First-principles data

* Hg3Ga6S11 (space group P1): GGA-PBEsol density 5.06 g cm⁻³
* LiAg₃Ir₂O₆ (space group C2/m, no. 12): GGA-PBE density 8.60 g cm⁻³, formation energy ΔEcp relative to the most competing phases 14 meV atom⁻¹, crystal binding energy relative to isolated atoms 4.22 eV per atom, DOS at EF 0.31 per eV per atom
* LaOsIrB₂ (space group Fdd2, no. 43): r²SCAN G 66 GPa, modulus of elasticity 178 GPa
* Na4TiO4 (space group P-1): r²SCAN volume per atom 13.9 Å³/atom
* Tl2BaPbTe4 (space group I-42m): r2SCAN+rVV10 E_form -0.70 eV per atom
* NbSi₂N₄ (space group R3m, no. 160): r²SCAN maximum local magnetic moment 0.37 μ_B, Js 0.00 T, min(E_non-FM) − EFM -5 meV per magnetic atom
* NaLiGa2Te4 (space group I222): HSEsol computed band gap 0.95 eV
* Mg₂ScO₂(BO₃) (space group Pm, no. 6): r²SCAN E_form -3.13 eV per atom
* CsUSbO₆ (space group Imma, no. 74): PBEsol, fully quasi-harmonic direction-averaged CLTE (PBEsol, full QHA, T = 300 K) 5.3 ppm/K
* PdTiF8 (space group Imm2): r²SCAN F₂ release energy 1.76 eV per molecule, mass loss as F₂ in the first decomposition step 6.2 %
* LiLaSnP2 (space group P21/m): r²SCAN E_form -0.92 eV per atom
* KBaMoF₆ (space group Cmcm, no. 63): GGA-PBE density 3.89 g cm⁻³, formation energy ΔEcp relative to the most competing phases 125 meV atom⁻¹, crystal binding energy relative to isolated atoms 4.65 eV per atom
* GdBiF₆ (space group Amm2, no. 38): r²SCAN G 42 GPa, modulus of elasticity 110 GPa
* Ba₃La₂Cu₄O₁₀ (space group I4mm, no. 107): GGA-PBEsol E_form -2.06 eV per atom
* SrFeVO5 (space group C2/c): r2SCAN+U E_form -2.52 eV per atom
* Na₃Sc₃Zr₂Se₁₀ (space group C2/m, no. 12): r2SCAN+rVV10 volume per atom 24.8 Å³/atom
* potassium triborate (space group Cc, no. 9): GGA-PBE magnetic moment per atom 0.00 μB per atom
* Pd4Au3Hg (space group Im-3m): GGA-PBE magnetic moment per atom 0.00 μB per atom
* Li₃TaS₄ (space group I4̄2m, no. 121): r2SCAN+rVV10 computed band gap 3.15 eV
* RbNa₂BP₂ (space group I4/mmm, no. 139): HSE06 computed minimum vertical gap between the valence and conduction bands 2.60 eV
* La₄BiO₄I (space group C2/m, no. 12): r2SCAN+rVV10 density 6.95 g cm⁻³, formation energy ΔEcp relative to the most competing phases 27 meV atom⁻¹, crystal binding energy relative to isolated atoms 6.34 eV per atom
* KCo2Se2 (space group I4/mmm): GGA-PBE magnetic moment per atom 0.42 μB per atom
* WNi2Ir4Ga (space group P4/mmm): r²SCAN E_form -0.28 eV per atom
* InTeF7 (space group P1): r2SCAN+rVV10 magnetic moment per atom 0.00 μB per atom